gas-phase reaction GaCl2(StBu) → GaCl2(SH) + Me2C=CH2 | r²SCAN-D4//PBE0-D3(BJ) (remark: not checked against measurements) | activation enthalpy at 298 K (one step): 175.2 kJ/mol
gas-phase reaction MoO2Br2 + SiH3NHSiH3 → MoO2(N(SiH3)2)Br + HBr, second reactant: a molecular model of an imide bridge; surface modeled: silicon nitride | r²SCAN-D4//ωB97X-D3(BJ) (remark: not checked against measurements) | activation enthalpy at 298 K (from separated reactants, singlet path): 56.5 kJ/mol
gas-phase reaction Al(acac)Cl2 → Al(CH3)Cl2 + CH3C(O)CHCO, acac: acetylacetonate | CCSD(T)//PBE0-D3(BJ) (remark: the same calculation in ωB97M-V missed its lab check on main-group barriers; the saddle lies below the separated products; a bond opens before this saddle, over an unknown barrier) | activation enthalpy at 298 K (one step): 289.5 kJ/mol
the gas-phase reaction GaH2(NiPr2) → GaH2(NHiPr) + propene | ωB97M(2)//PBE0-D3(BJ) (remark: not checked against measurements) | activation enthalpy at 298 K (one step): 294.1 kJ/mol
the gas-phase reaction AlH(CH3)Br → Al(CH3) + HBr | PBE0-D3(BJ) (remark: the same calculation in ωB97M-V missed its lab check on main-group barriers; the saddle lies below the separated products) | activation enthalpy at 298 K (one step): 259.8 kJ/mol | activation entropy at 298 K and 1 bar (one step): 0 J/(mol K)
the gas-phase oxidative addition IrCl(CO)3 + H2O → IrH(OH)Cl(CO)3 | r²SCAN-D4//ωB97X-D3(BJ) (remark: the same calculation in ωB97M-V missed its lab check on activation energies) | activation enthalpy at 298 K (from separated reactants, singlet path): 158.5 kJ/mol
the gas-phase reaction NH3 + cyclo[OSiH2OSiH2OSiH2OSiH2] → NH2SiH2OSiH2OSiH2OSiH2OH, second reactant: a molecular model of a siloxane ring of four Si; surface modeled: silica | r²SCAN-D4//ωB97X-D3(BJ) (remark: not checked against measurements) | activation enthalpy at 298 K (from separated reactants, singlet path): 110.6 kJ/mol
gas-phase reaction CH3CH2CH2N(CH3)CH3 → HN(CH3)2 + CH3CHCH2 | ωB97M(2)//PBE0-D3(BJ) (remark: the same calculation in ωB97M-V missed its lab check on main-group barriers) | activation enthalpy at 298 K (one step): 282.3 kJ/mol
gas-phase reaction AsH2(NEt2) → AsH + HNEt2 | ωB97M(2)//PBE0-D3(BJ) (remark: not checked against measurements; the products need a change of spin) | activation enthalpy at 298 K (one step): 171.7 kJ/mol
gas-phase reaction SnH3(OiPr) → SnH2 + iPrOH | ωB97M(2)//PBE0-D3(BJ) (remark: not checked against measurements) | activation enthalpy at 298 K (one step): 196.3 kJ/mol
gas-phase reaction SiMe3(tBu) → SiHMe3 + Me2C=CH2 | ωB97M(2)//PBE0-D3(BJ) (remark: not checked against measurements) | activation enthalpy at 298 K (one step): 384.1 kJ/mol
the gas-phase reaction WOCl4 + H2 → W(O)HCl3 + HCl | ωB97M(2)//PBE0-D3(BJ) (remark: not checked against measurements) | activation enthalpy at 298 K (one step, from separated reactants): 155.3 kJ/mol
the gas-phase reaction La(OtBu)3 → La(OH)(OtBu)2 + Me2C=CH2 | CCSD(T)//PBE0-D3(BJ) (remark: not checked against measurements) | activation enthalpy at 298 K (one step): 273.7 kJ/mol
gas-phase reaction SiH2(NHtBu)2 + NH3 → SiH2(NH2)(NHtBu) + tBuNH2 | PBE0-D3(BJ) (remark: not checked against measurements; the barrier from the reactants' complex may be much higher) | activation enthalpy at 298 K (one step, from separated reactants): 97.9 kJ/mol | activation entropy at 298 K and 1 bar (one step, from separated reactants): -166 J/(mol K)
gas-phase reaction Ge(NMe2)4 + HF → GeF(NMe2)3 + HNMe2 | PBE0-D3(BJ) (remark: not checked against measurements; the reactants first form a complex; the barrier from the reactants' complex may be much higher) | activation enthalpy at 298 K (one step, from separated reactants): -2.8 kJ/mol | activation entropy at 298 K and 1 bar (one step, from separated reactants): -143 J/(mol K)
gas-phase reaction Te(OMe)2 + H2O → Te(OH)(OMe) + MeOH | PBE0-D3(BJ) (remark: not checked against measurements; the barrier from the reactants' complex may be much higher) | activation enthalpy at 298 K (one step, from separated reactants): 42.1 kJ/mol | activation entropy at 298 K and 1 bar (one step, from separated reactants): -158 J/(mol K)
gas-phase ligand exchange SiCl4 + Al(N(CH3)2)3 → SiCl3N(CH3)2 + Al(N(CH3)2)2Cl | r²SCAN-D4//ωB97X-D3(BJ) (remark: not checked against measurements) | activation enthalpy at 298 K (from separated reactants, singlet path): 12.1 kJ/mol
gas-phase reaction Zr(MeCp)Et3 → Zr(MeCp)HEt2 + C2H4 | ωB97M(2)//ωB97M-V (remark: not checked against measurements; the saddle lies below the separated products) | activation enthalpy at 298 K (one step): 95.4 kJ/mol
gas-phase reaction Rh(dmap)3 + NH3 → Rh(NH2)(dmap)2 + Hdmap, dmap: 1-dimethylamino-2-propoxo | r²SCAN-D4//PBE0-D3(BJ) (remark: not checked against measurements; the saddle lies below the separated products; the reactants first form a complex; the barrier from the reactants' complex may be much higher) | activation enthalpy at 298 K (one step, from separated reactants): -7.7 kJ/mol
gas-phase reaction Hf(N(CH3)2)3Cp → HfH(N(CH3)2)2Cp + CH3NCH2 | r²SCAN+rVV10//PBE0-D3(BJ) (remark: the same calculation in ωB97M-V missed its lab check on main-group barriers) | activation enthalpy at 298 K (one step): 188.6 kJ/mol
gas-phase reaction Al(CH3O)(CH3)2 → AlH(CH3)2 + HCHO | rev-vdW-DF2//PBE0-D3(BJ) (remark: the same calculation in ωB97M-V missed its lab check on main-group barriers; the saddle lies below the separated products) | activation enthalpy at 298 K (one step): 174.8 kJ/mol
the gas-phase reaction Y(Me-amd)3 + H2O → Y(OH)(Me-amd)2 + HMe-amd, Me-amd: N,N'-dimethylacetamidinato | PBE0-D3(BJ) (remark: not checked against measurements; the saddle lies below the separated products; the reactants first form a complex; the barrier from the reactants' complex may be much higher) | activation enthalpy at 298 K (one step, from separated reactants): -60.9 kJ/mol | activation entropy at 298 K and 1 bar (one step, from separated reactants): -168 J/(mol K)
SiHCl<sub>2</sub> + NH<sub>3</sub> abstraction channel of the gas-phase SiH<sub>2</sub>Cl<sub>2</sub> + NH<sub>2</sub> reaction | ωB97M-V//ωB97X-D3(BJ) (remark: this method missed its lab check on activation energies) | activation enthalpy at 298 K (from separated reactants, doublet path): 15.1 kJ/mol
the gas-phase reaction Sb(NEt2)3 → Sb(NHEt)(NEt2)2 + C2H4 | CCSD(T)//PBE0-D3(BJ) (remark: not checked against measurements) | activation enthalpy at 298 K (one step): 258.2 kJ/mol